DFT results

DFT-r2SCAN predicts that the Zr-Ti-In compound ZrTi4In [Cmmm, no. 65] has an absorption of a small sphere in water (400 to 700 nm) of 14 μm²/μm³ and an absorption of a small sphere in water (700 to 1350 nm) of 4.0 μm²/μm³.

DFT-r2SCAN gives Y3Mg3PtZn2 [P-62m] an absorption of a small sphere in water (400 to 700 nm) of 28 μm²/μm³ and an absorption of a small sphere in water (700 to 1350 nm) of 5.7 μm²/μm³.

DFT-r2SCAN predicts that the In-Sn compound InSn2 [I4/mmm, no. 139] has an absorption of a small sphere in water (400 to 700 nm) of 4.2 μm²/μm³ and an absorption of a small sphere in water (700 to 1350 nm) of 1.4 μm²/μm³.

DFT-r2SCAN gives the Ba-Pd-Zn-Ga compound BaPdZn2Ga [P4/mmm, no. 123] an absorption of a small sphere in water (400 to 700 nm) of 15 μm²/μm³ and an absorption of a small sphere in water (700 to 1350 nm) of 5.2 μm²/μm³.